compound; system; method; remark; result
the aqueous equilibrium [Al(H2O)6]³⁺ + C3H6NO3⁻ ⇌ [Al(C3H6NO3)(H2O)4]²⁺ + 2 H2O; ligand, in any protonation state: L-serinate; ωB97M-V/SMD//B3LYP-D4 with 12 explicit outer waters plus a DLPNO-CCSD(T) correction found without them; "the same calculation in ωB97M-V/SMD missed its lab check; the method's mean absolute error on like measurements is 2.3 log units"; log10 of the binding constant at 25 °C 7.4
amorphous mixed oxide of indium, gallium and zinc in the atomic proportions 2:2:1; O atom (neighbours Ga at 1.80 Å (which has 4 O), Zn at 2.06 Å (5 O), In at 2.09 Å (6 O)), undefected host, quenched structure no. 4; HSE06 ΔSCF on r2SCAN geometries; "not checked against measurements; a learned potential made the glass"; core-level O 1s binding-energy shift (relative to its element's mean in the defect-free film) -0.74 eV
Ga-Zn-O in the amorphous phase (Ga:Zn at. ratio 1:2); "Zn atom (bonded to 2 O and 2 H; to 4 O without the defect; 1.64 Å from the defect) at an O vacancy holding two H (charge 0; as two H on metals; the missing O was bonded to 1 Ga and 3 Zn; nearest metals Zn at 1.6 Å, Ga at 1.9 Å, Zn at 1.9 Å, Zn at 3.0 Å and Zn at 3.2 Å)"; HSE06 on r2SCAN geometries; "such values missed their lab check; a learned potential made the glass"; quadrupole coupling C_Q of ⁶⁷Zn -19.5 MHz
bare Ge(001)-2×1; band of the antisymmetric deformation of SiH3 bonded to Si (2 modes per cell) at the reacting site after the step Si2H6(g) → Si2H5* + H* (at neighbouring atoms of two dimers in one row (bare Ge and bare Ge)), 2.6 nm² supercell; rev-vdW-DF2; "not checked against measurements; the product may have lower forms"; infrared intensity (per cell, field normal to the surface) 52 km/mol